crystal & space group & system & method & remark & result \\
\hline
MgNbVO2F8 & #8 & - & PBEsol+DMFT & - & largest lasting moment of a d shell in the paramagnet 0.063 μB; largest instantaneous moment of a d shell 1.374 μB \\
TiAuIn & #216 & on the lattice of HfAuIn & PBEsol+DMFT & - & largest lasting moment of a d shell in the paramagnet 0.045 μB; largest instantaneous moment of a d shell 1.677 μB \\
Rh & P63/mmc & -1% biaxial strain in the (0001) plane & PBEsol+DMFT & - & largest lasting moment of a d shell in the paramagnet 0.147 μB; largest instantaneous moment of a d shell 1.326 μB; mass enhancement of the quasiparticles 1.225 \\
VAg4 & #12 & - & PBEsol+DMFT & - & largest lasting moment of a d shell in the paramagnet 3.306 μB; largest instantaneous moment of a d shell 3.496 μB \\
CrGa2Se4 & #164 & - & PBEsol+DMFT & - & largest lasting moment of a d shell in the paramagnet 3.996 μB; largest instantaneous moment of a d shell 4.114 μB \\
Cu3AlS4 & #121 & +2.25% uniaxial strain along [001] & PBEsol+DMFT & - & largest lasting moment of a d shell in the paramagnet 0.036 μB; largest instantaneous moment of a d shell 0.486 μB; mass enhancement of the quasiparticles 1.032 \\
Sc2MoAl2Ga & C2/m & - & PBEsol+DMFT & - & largest lasting moment of a d shell in the paramagnet 0.180 μB; largest instantaneous moment of a d shell 1.790 μB; mass enhancement of the quasiparticles 1.054 \\
Y2CoRu3P4 & #21 & - & PBEsol+DMFT & - & largest lasting moment of a d shell in the paramagnet 0.339 μB; largest instantaneous moment of a d shell 1.442 μB; mass enhancement of the quasiparticles 1.311 \\
NiCN2 & #187 & at 4 GPa & PBEsol+DMFT & - & largest lasting moment of a d shell in the paramagnet 1.631 μB; largest instantaneous moment of a d shell 1.743 μB \\
Sr4Mn4Sn3Ge & #107 & - & PBEsol+DMFT & not the ground state & largest lasting moment of a d shell in the paramagnet 3.502 μB; largest instantaneous moment of a d shell 3.641 μB \\
TiTaAl & #194 & - & PBEsol+DMFT & - & largest lasting moment of a d shell in the paramagnet 0.093 μB; largest instantaneous moment of a d shell 1.635 μB; mass enhancement of the quasiparticles 1.075 \\
MgWRh2 & #123 & - & PBEsol+DMFT & - & largest lasting moment of a d shell in the paramagnet 0.063 μB; largest instantaneous moment of a d shell 1.175 μB; mass enhancement of the quasiparticles 1.059 \\
ilmenite-type ZnTiO3 & #148 & +0.75% uniaxial strain along [0001] & PBEsol+DMFT & - & largest lasting moment of a d shell in the paramagnet 0.000 μB; largest instantaneous moment of a d shell 1.173 μB \\
AuCd-type MoIr & - & - & PBEsol+DMFT & - & largest lasting moment of a d shell in the paramagnet 0.061 μB; largest instantaneous moment of a d shell 1.758 μB; mass enhancement of the quasiparticles 1.071 \\
La2Rh3Ge & #166 & - & PBEsol+DMFT & - & largest lasting moment of a d shell in the paramagnet 0.017 μB; largest instantaneous moment of a d shell 1.204 μB; mass enhancement of the quasiparticles 1.062 \\
hcp Ni & - & - & PBEsol+DMFT & - & largest lasting moment of a d shell in the paramagnet 0.338 μB; largest instantaneous moment of a d shell 1.041 μB; mass enhancement of the quasiparticles 2.330 \\
TiGe & #44 & on the lattice of SnGe & PBEsol+DMFT & - & largest lasting moment of a d shell in the paramagnet 1.004 μB; largest instantaneous moment of a d shell 1.867 μB; mass enhancement of the quasiparticles 1.696 \\
RhCuTe4 & P2/m & at 2 GPa & PBEsol+DMFT & - & largest lasting moment of a d shell in the paramagnet 0.031 μB; largest instantaneous moment of a d shell 1.139 μB; mass enhancement of the quasiparticles 1.019 \\
Y2RuCo3 & #166 & on the lattice of Sc2RuCo3 & PBEsol+DMFT & - & largest lasting moment of a d shell in the paramagnet 0.334 μB; largest instantaneous moment of a d shell 1.492 μB; mass enhancement of the quasiparticles 1.502 \\
B2 MnZn & #221 & - & PBEsol+DMFT & - & largest lasting moment of a d shell in the paramagnet 3.295 μB; largest instantaneous moment of a d shell 3.463 μB \\
VCu3 & #139 & on the lattice of VNi3 & PBEsol+DMFT & - & largest lasting moment of a d shell in the paramagnet 2.234 μB; largest instantaneous moment of a d shell 2.778 μB \\
CoAuIn3 & P3m1 & - & PBEsol+DMFT & - & largest lasting moment of a d shell in the paramagnet 0.187 μB; largest instantaneous moment of a d shell 1.399 μB; mass enhancement of the quasiparticles 1.336 \\
BaCaNi & #11 & +1% uniaxial strain along [100] & PBEsol+DMFT & - & largest lasting moment of a d shell in the paramagnet 0.081 μB; largest instantaneous moment of a d shell 0.884 μB; mass enhancement of the quasiparticles 1.141 \\
Fe3PdC & #221 & - & PBEsol+DMFT & - & largest lasting moment of a d shell in the paramagnet 1.857 μB; largest instantaneous moment of a d shell 2.389 μB; mass enhancement of the quasiparticles 3.982 \\